{"compound": "amorphous 1:1:2 indium-gallium-zinc oxide", "system": "Zn atom (bonded to 4 O; 3.86 Å from the defect) at an O vacancy holding one H (charge -1; as H on metal; the missing O was bonded to 2 In and 2 Zn; nearest metals Zn at 1.9 Å, In at 2.1 Å, Zn at 2.7 Å, In at 3.0 Å and Ga at 3.2 Å)", "method": "HSE06 on r2SCAN geometries", "remark": "such values missed their lab check; a learned potential made the glass; metals trap two of the electrons, and in HSE06 such forms are almost never as stable as charge +1", "QCC C_Q for Zn-67 [MHz]": 43.1}
{"compound": "zircon-type ZrSiO4", "system": "rhenium replacing silicon", "method": "HSE06", "zero-phonon line energy E_ZPL for capture of a hole by the defect with charge 0 [eV]": 3.73, "lattice reorganization energy λ (h⁺ capture, initial q = 0) [eV]": 1.15, "average phonon energy ⟨ħω⟩ for hole trapping at a defect of charge 0 [meV]": 85, "S (Huang–Rhys, lower bound) for h⁺ capture at q = 0": 13.6, "classical barrier for nonradiative hole capture in charge state 0 [eV]": 1.45, "luminescence band maximum for radiative capture of a hole by the defect with charge 0 [eV]": 2.58}
{"compound": "titanium disilicide", "space_group": "No. 63", "system": "antimony replacing silicon, the lowest of the inequivalent sites, rich limits set by the pure elements or spontaneous vacancies, ignoring other compounds", "method": "r²SCAN", "remark": "not checked against measurements", "heat of solution of bulk antimony at the Ti-rich limit [eV]": 0.94, "heat of solution of bulk antimony at the Si-rich limit [eV]": 1.65}
{"compound": "one Sc atom filling a single Co vacancy 3.0 Å beneath the Co/Si-terminated (100) facet of CoSi", "method": "r2SCAN+rVV10 on rescaled rev-vdW-DF2 geometries", "remark": "the same calculation in rev-vdW-DF2 missed its lab check on pure metals; the slab may have a lower magnetic state", "segregation energy relative to the equivalent site 4.3 Å below the surface (negative if this site is favored) [eV]": -1.01}
{"compound": "bare β-Mo2N(001)", "system": "etch step *NH + HF(g) → F (on 1 Mo) + *NH-H (HF splitting its H-F bond; once the site has reacted with 1 HF), 1.44 nm² cell", "method": "r2SCAN+rVV10", "remark": "r2SCAN+rVV10's magnetism here may be an artefact; the saddle covers only a later part of the step; the surface is metastable, as it has a lower form", "Bader charge of the reacting Mo atom at the transition state [e]": 0.71, "Bader charge of the reacting N atom at the transition state [e]": -1.31, "Bader charge of the reacting F atom at the transition state [e]": -0.78, "Bader charge of the reacting H atom at the transition state [e]": 0.75}
{"compound": "H adsorbed on clean Mo(100), coverage 15.2 nm⁻²", "system": "0.79 nm² cell", "method": "r2SCAN+rVV10", "remark": "r2SCAN+rVV10's magnetism here may be an artefact", "mean net atomic charge (Bader) of added H with 2 Mo neighbours [e]": -0.40, "mean length of the H-Mo bonds formed by added H with Mo coordination number 2 [Å]": 1.862}
{"compound": "amorphous In-Zn oxide (In:Zn = 1:5)", "system": "Zn atom (bonded to 4 O at 1.92 to 1.98 Å), defect-free, quenched sample 6", "method": "r²SCAN", "remark": "such values missed their lab check; a learned potential made the glass", "QCC C_Q for Zn-67 [MHz]": -8.2, "quadrupolar asymmetry": 0.63}
{"compound": "gaseous GaOCl", "system": "name: chlorooxogallium", "method": "binary-encounter-Bethe (BEB) theory on G0W0 levels//ωB97X-D3(BJ)", "remark": "not checked against measurements", "Maxwellian electron-impact ionization rate coefficient at Te = 2 eV [m³/s]": 1.6e-16, "Maxwellian electron-impact ionization rate coefficient at Te = 3 eV [m³/s]": 1.4e-15, "Maxwellian electron-impact ionization rate coefficient at Te = 5 eV [m³/s]": 9.8e-15, "Maxwellian electron-impact ionization rate coefficient at Te = 10 eV [m³/s]": 5.2e-14}
{"compound": "molybdenite (molybdenum disulphide)", "space_group": "No. 194", "system": "nitrogen replacing sulfur paired with nitrogen replacing sulfur, 2H polytype, at the measured lattice, charge 0, D3h symmetry, local vibrational mode: the 3rd highest of 4, 2-fold degenerate", "method": "RPBE", "remark": "the structure may be metastable in r2SCAN", "harmonic vibrational wavenumber [cm^-1]": 643}
{"compound": "surface reaction TaBr5(a) → TaBr4(a) + Br(a) on the Al termination of Al3Ta(110) in the presence of 17.2 preadsorbed Al atoms per nm²", "system": "1.4 nm² cell", "method": "RPBE//rev-vdW-DF2", "remark": "the saddle has no imaginary mode on a rigid slab", "TS energy vs. gas-phase reactant [eV]": 0.40, "difference in gas-referenced transition-state energy between the covered and clean surfaces (covered − clean) [eV]": 1.13}
{"compound": "the aqueous cleavage of the Sn-O bond of Sn(CH3)2(OH)-OSn(OH)2CH3 (a cluster model of a tin-oxo resist) by water", "system": "3 further explicit waters, in pure water, hydrolysis", "method": "LC-ωPBE-D3(BJ)/SMD//B3LYP-D4", "remark": "this method missed its lab check; the change with temperature is unreliable; rough, as its top isn't a saddle; the metal has fewer neighbors than in many solids, so may react far more easily than its film; the metal may hold too few waters; ωB97M-V's barriers on metals are below measured ones; forms with a further bridge, which can be much lower, were left out", "log10 of the per-bond transition state theory rate in s⁻¹ at 80 °C in pure H2O": 8.2, "log10 of the per-bond transition state theory rate in s⁻¹ at 160 °C in pure H2O": 7.4}
{"compound": "reaction SiH3CH3* → CH3* + SiH3* on Ni/Si-terminated NiSi(111) precovered with 1.9 Me-amd per nm²", "system": "1.54 nm² cell, Me-amd: N,N'-dimethylacetamidinate", "method": "harmonic transition-state theory on RPBE//rev-vdW-DF2", "remark": "the barrier may be too high, as the path starts above the reactants' lowest state; the layer rearranges into a higher form than its reference, and a lower one may exist; the search may have missed a lower arrangement of the layer; only an estimate, as no saddle converged", "log10(sr) at 300 °C, with sr the reactive sticking coefficient without blocking by the layer": -20.3}
{"compound": "α-gallium(III) nitride", "system": "iron replacing gallium paired with germanium replacing gallium, charge +1, spin 5/2, about Cs symmetry, nucleus: Ge with 4 N at 1.88 Å, part of the defect, 3.2 Å from the atom with the most spin", "method": "r2SCAN on HSE06 geometries", "⁷³Ge NQCC (eQV_zz/h) [MHz]": -2.44, "Voronoi atomic spin population ρ [electrons]": 0.009}
{"compound": "diamond-cubic germanium", "space_group": "No. 227", "system": "substitutional gold atom, at the measured lattice, charge 0, spin 1/2, about Cs symmetry, nucleus: Ge with 4 Ge at 2.43 to 2.46 Å, 4.73 Å from the atom with the most spin, mean of 2 alike", "method": "HSE06", "remark": "sensitive to the k-mesh; rough, as it's sensitive to the k-mesh; the isotropic part lacks core polarization", "⁷³Ge Fermi contact hyperfine interaction [MHz]": -5.96, "⁷³Ge dipolar hyperfine constant T (A∥ = a_iso + 2T) [MHz]": -1.13}
{"compound": "aminated m-HfO2(001) surface with 3.8 bridging NH2 and 3.8 bridging OH groups per nm², following uptake of 7.6 HF molecules per nm²", "system": "reaction HF(g) → HF(surface, split or whole), 1.05 nm² cell", "method": "rev-vdW-DF2//r2SCAN+rVV10", "remark": "not checked against measurements; a rebuilt layer, which a real surface needn't reach; the starting surface has a lower form", "average reaction energy from zero to this coverage [eV]": -1.63, "ΔEr averaged over the coverage interval starting at 5.7 nm⁻² and ending at this coverage [eV]": -1.32}
{"compound": "an isolated pair of neutral La and Re atoms", "system": "lowest electronic state found, relative to the separate atoms", "method": "scalar-relativistic ωB97M-V", "remark": "not checked against measurements; lacks spin-orbit coupling, which matters here", "interaction energy at a separation of 1.1 Å [eV]": 193.5, "interaction energy at a separation of 1.2 Å [eV]": 119.4, "interaction energy at a separation of 1.3 Å [eV]": 73.05, "interaction energy at a separation of 1.4 Å [eV]": 43.88, "interaction energy at a separation of 1.5 Å [eV]": 25.44, "interaction energy at a separation of 1.6 Å [eV]": 13.85}
{"compound": "regular Si-O bond adjacent to the SiO2/4H-SiC(11-20) interface", "system": "0.2 Å into the 4H-SiC from interface 1, total charge 0, reaction: Si-O + H2O → Si-OH + H-O", "method": "RPBE + transition-state theory with a kT/h prefactor", "remark": "one path at one site in one model; may include a change elsewhere in the stack; not checked against measurements", "log₁₀ of the forward reaction rate (s⁻¹) including zero-point energy at 125 °C": -31.8, "log₁₀ of the forward reaction rate (s⁻¹) including zero-point energy at 400 °C": -13.3}
{"compound": "aqueous-phase Si–O bond cleavage of Si(NH2)(OH)2–OSiH3 (silicon oxynitride cluster) by F⁻ in the presence of NH4⁺", "system": "3 further explicit waters, etchant at 1 mol/L, its parts already together, associative path", "method": "PBE0-D3(BJ)/SMD//B3LYP-D4", "remark": "this method missed its lab check", "Gibbs energy change ΔG for forming the prereaction complex from the separated reactants at 25 °C [kJ/mol]": 8.7, "activation free energy from the separated reactants to the first transition state (Si–F bond formation) at 25 °C [kJ/mol]": 34.8, "ΔG(INT) vs. separated reactants (adduct, 25 °C) [kJ/mol]": 22.2, "ΔG_TS2 relative to the free reactants (Si-O breaking, T = 25 °C) [kJ/mol]": 54.9, "product-complex free energy at 25 °C, referenced to the free reactants [kJ/mol]": -2.6}
{"compound": "gaseous MoF3(NH2)", "system": "name: amidotrifluoromolybdenum", "method": "binary-encounter-Bethe (BEB) theory on G0W0 levels//ωB97X-D3(BJ)", "remark": "not checked against measurements", "peak electron-impact TICS [Å²]": 11.0, "electron energy E_max at peak ionization cross section [eV]": 99}
{"compound": "SiH4 adsorbed on Si-terminated NbSi2(10-12) precovered with 7.8 CH3O per nm²", "system": "1.53 nm² cell", "method": "rev-vdW-DF2", "remark": "the surface itself rearranges; an adsorbed state may be short-lived; it may split as it lands", "net Bader charge of the adsorbate [e]": 0.01, "Δφ on adsorption [eV]": 0.03, "ω_max of the adsorbate (harmonic) [cm^-1]": 2183}
{"compound": "amorphous In-Ga-O with In:Ga = 1:1", "system": "O atom (bonded to 3 Ga at 1.84 to 1.98 Å), defect-free, quenched sample 7", "method": "r²SCAN", "remark": "such values missed their lab check; a learned potential made the glass", "oxygen-17 quadrupolar coupling C_Q [MHz]": 4.48, "quadrupolar asymmetry": 0.66}
{"compound": "surface reaction Al(Me-amd)Cl2* ⟶ AlCl2* + Me-amd* on an Al-terminated NiAl(100) slab", "system": "Me-amd: N,N'-dimethylacetamidinate", "method": "r2SCAN+rVV10//rev-vdW-DF2", "remark": "this method puts whole depositions too far uphill", "ΔE of reaction with adsorbates at infinite separation [eV]": 0.58}
{"compound": "gaseous AlMe(dmae)", "system": "name: (2-dimethylaminoethoxo)(methyl)aluminium", "method": "binary-encounter-Bethe (BEB) theory on G0W0 levels//ωB97X-D3(BJ)", "remark": "not checked against measurements", "electron energy E_max at peak ionization cross section [eV]": 72}
{"compound": "bare Al(111) substrate", "system": "ordered monolayer of the thiol C6H6S (R-SH → RS* + ½ H2, R = phenyl), 3.63 molecules per nm², 1 per cell", "method": "r2SCAN+rVV10 on rev-vdW-DF2 geometries", "remark": "not checked against measurements; a thicker slab binds a little more weakly", "monolayer formation energy per molecule from the uncoated substrate and the vapor (negative values favorable) [eV]": -1.39}